Simulation summary

When Mg4Ga2N (space group I4_1/amd) is calculated with PET-MAD-S 1.6 (machine-learned potential), the elastic constant C44 is 61.81 GPa, the Poisson's ratio (Hill average) is 0.195, the longitudinal speed of sound in a polycrystal is 6.142 km/s, the transverse speed of sound in a polycrystal is 3.780 km/s and the elastic Debye temperature is 492.2 K.